Computed values

Within r2SCAN, YFe8Al4 (space group I4/mmm) is found to have a total magnetic moment per atom of 1.5 μB per atom.
Within r2SCAN+U, BaSr4O5 (space group R-3m) is found to have a total magnetic moment per atom of 0.0 μB per atom.